Formula  Space group  Case  Functional  Remark  Ionization potential [eV]
InSb3Se3S3  -  atomically thin sheet  HSEsol  doubtful  5.61
SiO2  -  (0001) film, about 9 Å thick, with S for the outermost O  PBE  -  7.13
Y2O3  R-3c  (0001) surface plane, 5.0 Å slab  HSE06@PBE  -  4.55
ordered Mo0.5W0.5Se2  C2/m  atomically thin sheet, layer count 2  HSE06@PBE  -  5.16